DFT results

compound; space group; system; method; remark; electron band mass [m_0]
Li2TaNbO6; R-3; -; WC; -; 0.61
Mg2GeSiN4; Pc; -; PBEsol; -; 0.30
monoclinic Hf1 Pt1 S4; P2/m; -; PBE+D3(BJ); doubtful: the cell's symmetry or starting geometry may have kept it from a lower structure; 0.43
monoclinic Ga1 In3 S1 Se3; Pm; 2D slab, 1 layer; PBE+D3(BJ); -; 0.19
orthorhombic Mg1 O4 Zn3; Amm2; -; PBEsol+D3; -; 0.22
monoclinic Ge1 Mg2 N4 Sn1; Pc; -; PBE; -; 0.20
Sc2AlInO6; R3; -; PBE; -; 0.50
orthorhombic Br1 Cd2 Cl3; Fmm2; -; PBE+D3(BJ); -; 0.36
monoclinic As3 F4 H16 P1; Cm; -; PBE+D3(BJ); -; 0.60
monoclinic Mo2 S3 Se1; Cm; 2D slab, 2 layers; GLLB-SC; -; 0.51
monoclinic Pt1 S2 Se2 Zr1; Pm; 2D slab, 2 layers; rev-vdW-DF2; doubtful; 0.43
cubic Mg1 Se4 Sr3; Pm-3m; -; PBEsol; -; 0.13
orthorhombic Hf2 O16 Pb1 Si4 Sn1; Imm2; -; PBE; -; 0.37
K6NbSbSe8; R3; -; PBEsol; -; 0.49
rhombohedral Ge1 Pt2 Si1 Ti2; R3m; -; GLLB-SC; -; 0.58
monoclinic Be2 La1 O5 Y1; Cc; -; PBE; doubtful; 2.32
Ba2PbAs2O8; P1; -; PBE; -; 0.39
monoclinic As2 Se3; C2/m; 2D slab, 1 layer; PBE+D3; -; 0.12
Hf2ZrSi3O12; P1; -; PBEsol; -; 0.58
orthorhombic Br1 Cl5 Cs1 Pd1 Rb1; Imm2; -; r2SCAN; doubtful; 0.76
WMoTe4; Cm; -; PBE; doubtful; 0.53
rucklidgeite (PbBi2Te4); R-3m; -; rVV10; -; 0.10
CoAsP; P21; -; PBEsol; doubtful; 1.19
tetragonal K1 La1 O6 Ti2; I-42m; -; PBEsol; -; 1.03
AlGa7P7Sb; Cm; -; PBE; -; 0.14
In2BN3; Cmc21; -; PBEsol; -; 0.17
rhombohedral Cd1 P1 Se3; R-3; 2D slab, 1 layer; LDA; -; 0.16
HfTiS4; P2/m; sheet, 2 layers; r2SCAN; doubtful; 0.47
CdI2-type MgI2; -; -; PBE+D3(BJ); -; 0.46
tetragonal O4 Ti1 Zr1; I41md; -; PBEsol; -; 1.12
rhombohedral Sb2 Se2 Te1; R-3m; 2D slab, 1 layer; r2SCAN+D3(BJ); -; 0.12
tetragonal Na3PS4; -; -; r2SCAN+D3(BJ); -; 0.64